| formula | space group | method | result |
|---|---|---|---|
| VBrCl | P3m1 | r²SCAN+U+rVV10 | magnitude of e²qQ/h at the Br site 5.91 MHz; highest ν_NQR(Br) 3.38 MHz; V_zz(Cl) -3.22 ×10²¹ V/m²; asymmetry parameter η of the Cl EFG tensor 0.14; magnitude of e²qQ/h at the Cl site 6.36 MHz; highest ν_NQR(Cl) 3.19 MHz |
| CsCl-type PdSc | - | r2SCAN | ħω_p 6.82 eV; rms band velocity at the Fermi level 7.29 ×10⁵ m/s; product of electrical resistivity ρ and carrier mean free path λ 7.81 ×10⁻¹⁶ Ω m² |
| ReMg₂LiH₆ | R3̄m | r2SCAN | first-neighbor distance r(Re–H) 1.74 Å; first-neighbor distance r(Li–H) 1.90 Å; first-neighbor distance r(Mg–H) 2.18 Å |
| Ba3Ca3Mn2N8 | P212121 | HSE06 | calculated smallest direct gap 1.29 eV |
| Sn₃Ru₂Y₃ | C2/m | r2SCAN | ħω_p 3.25 eV; rms band velocity at the Fermi level 4.47 ×10⁵ m/s; product of electrical resistivity ρ and carrier mean free path λ 22.5 ×10⁻¹⁶ Ω m²; lowest Drude plasma frequency 2.75 eV; maximum plasma frequency 3.80 eV; electrical resistivity times electron mean free path (ρ·λ) for transport along the best axis 18.6 ×10⁻¹⁶ Ω m² |
| GaFrH₃ | C2/m | r2SCAN | energy separation between the two highest valence bands 1.34 eV |
| In₉Sc₂Sr₃ | Immm | r2SCAN | small-sphere absorption in water over the 400–700 nm range 14 μm²/μm³; small-sphere absorption in water over the 700–1350 nm range 4.8 μm²/μm³ |
| Y6AuSe3S2 | C2/m | r2SCAN | small-sphere absorption in water over the 400–700 nm range 34 μm²/μm³; small-sphere absorption in water over the 700–1350 nm range 7.4 μm²/μm³ |
| RuZnLaBaO₆ | P1 | r2SCAN | largest sphere-integrated spin magnetic moment 1.53 Bohr magnetons |
| ordered CuGaSe₀.₅S₁.₅ | C2 | r2SCAN | effective mass of holes at 28° to the ab-plane normal 0.43 m_e; hole effective mass along b 0.95 m_e; hole effective mass at 28° from the a axis 1.7 m_e |
| RhSrBa₃O₆ | R3̄c | r2SCAN | average volume per atom 16.7 A^3/atom |
| CrGaSe₃ | Cmc2₁ | HSE06 | calculated energy band gap 1.54 eV |
| C₃H₁₀CdCl₂O₂S | Pna2₁ | r²SCAN+rVV10 | ratio of bulk to shear moduli (K/G) 2.13; longitudinal sound velocity 3.25 km s⁻¹; shear wave velocity 1.75 km s⁻¹; average sound velocity 1.95 km s⁻¹; θ_Debye 257 K; glass limit of κ_lat 0.73 W/(m·K) |
| Sn₂Ag₃Ca₂ | C2/m | r2SCAN | ħω_p 3.81 eV; rms band velocity at the Fermi level 7.54 ×10⁵ m/s; product of electrical resistivity ρ and carrier mean free path λ 27.2 ×10⁻¹⁶ Ω m²; lowest Drude plasma frequency 2.65 eV; maximum plasma frequency 4.43 eV; electrical resistivity times electron mean free path (ρ·λ) for transport along the best axis 20.3 ×10⁻¹⁶ Ω m² |
| CuCoY₂Ge₄ | Amm2 | r2SCAN | V_zz(Co) 1.07 ×10²¹ V/m²; asymmetry parameter η of the Co EFG tensor 0.82; magnitude of e²qQ/h at the Co site 10.8 MHz; highest ν_NQR(Co) 2.15 MHz; V_zz(Cu) -0.33 ×10²¹ V/m²; asymmetry parameter η of the Cu EFG tensor 0.27 |
| Au₂HgO₄ | I4₁/a | r2SCAN | energy separation between the two highest valence bands 0.35 eV |